Computed values

According to PBE, a (10-10) film of Ti (titanium) (~13 Å thick) has a density of states N(E) averaged over approximately EF ± 0.2 eV of 1.252 states/eV per atom.

At the PBEsol level, a (0001) film of CrSn2 (~7 Å thick, outermost Cr replaced by W) shows a total magnetic moment per atom of 0.48 μB/atom.

At the r2SCAN level, heazlewoodite (trinickel disulfide) (remark: doubtful: it includes the strain energy of another functional's geometry) shows a ΔHf of -0.45 eV per atom. In experiments on Ni3S2 (R32), the formation enthalpy is -216.3 kJ/mol (heazlewoodite, 298.15 K).

According to r2SCAN, a (110) slab of TaNbC2 (space group P4/mmm) (t_film = 8.9 Å) has a density of states N(E) averaged over approximately EF ± 0.2 eV of 0.342 states/eV per atom.

At the optB88-vdW level, a sheet of CdH2O2 (space group P-3m1) (1 layer thick) shows an electron affinity χ of 2.15 eV.

According to LDA, In2GeSiO7 (space group Cm) has a computed largest energy gap near the Fermi level of 2.340 eV and a computed E_LUMO − E_HOMO of 2.340 eV.

At the r2SCAN+SOC level, a (101) slab of PtPb4 (space group P4/nbm) (t_film = 6.7 Å) shows an E_vac − EF of 3.89 eV.

According to HSE06@PBE, a sheet of MoSeTe (space group P6_3mc) (1 layer thick) has a computed Eg^dir of 1.891 eV.

According to HSE06@PBE, a sheet of 3R-MoTe2 (space group R3m) (3 layers) (remark: doubtful) has an ionization potential (IP) of 4.95 eV. Experimentally, MoTe2 (P63/mmc) has an ionisation energy of 4.9 eV ((0001) face, photoemission).

According to PBE, a neutral missing titanium atom (Va_Ti) (site 1 of 2) in WTi2VO8 (space group Cmm2) (pure-element reservoirs, 24-atom supercell) (remark: doubtful) has an E_f of 4.33 eV.

According to r2SCAN, a sheet of NbWS4 (space group Pm) (2 layers) has a density of states N(E) averaged over approximately EF ± 0.2 eV of 0.438 states/eV per atom.

According to AM05, a (10-10) slab of ScNbC2 (space group R-3m) (t_film = 5.5 Å) (remark: doubtful: it includes the strain energy of another functional's geometry) has a surface energy σ of 3.85 J/m².

At the PBEsol level, Mg3Cd2BeZn2S8 (space group Cmm2) shows a conduction-band effective mass of 0.21 m_0.

At the r2SCAN level, CaF2-type nickel disilicide (remark: doubtful) shows a density of states N(E) averaged over approximately EF ± 0.4 eV of 0.238 states/eV per atom.

At the GFN1-xTB (tight binding) level, Cu3AgBr4 (space group P-43m) shows a mean atomic volume of 26.1 Å³/atom.

According to PBEsol, PtCd2 (space group Fm-3m) has a unit cell dimension a of 6.339 Å, a theoretical density of 10.95 g/cm³, a ⟨dNN⟩ of 2.745 Å and an avg. distance from Cd to its 4 NNs of 2.745 Å.

According to PBEsol, the (100) surface of SrPbCuO3 (space group Imm2) (3.5 Å film) has an E_vac − EF of 2.52 eV.

At the PBE level, the (11-20) surface of Nb3VC2N2 (space group P-6m2) (3.6 Å film) shows an E_vac − EF of 3.39 eV.

According to PBE, the (11-20) surface of ScV2N2Br (space group P-6m2) (6.2 Å film) has a surface energy σ of 0.60 J/m².

At the r2SCAN+rVV10 level, a sheet of PbO (lead monoxide) (space group Pmn2_1) (1 layer thick) (remark: doubtful: it includes the strain energy of another functional's geometry) shows a ΔHf of -1.20 eV per atom.

According to vdW-DF2, La2Zn6Sn3 (space group P-62m) has a ΔHf of -0.26 eV per atom.

At the rev-vdW-DF2 level, Sb substituting for Te (site 2 of 3) in W2SeTe3 (space group P3m1) (1 in 12) shows a computed largest energy gap near the Fermi level of 0.565 eV and a computed E_LUMO − E_HOMO of 0.000 eV.

At the PBEsol level, hafnium at the rhenium position (HfRe) in TaRe2 (space group I4/mmm) (1 out of 18) (remark: doubtful: the k-mesh, or the interpolation on it, may be too coarse) shows a density of states N(E) averaged over approximately EF ± 0.4 eV of 0.621 states/eV per atom.

At the PBEsol level, germanium at the carbon position (GeC) (site 1 of 2) in SiCO4 (space group P1) (1 out of 4) shows a computed largest energy gap near the Fermi level of 5.145 eV and a computed E_LUMO − E_HOMO of 5.145 eV.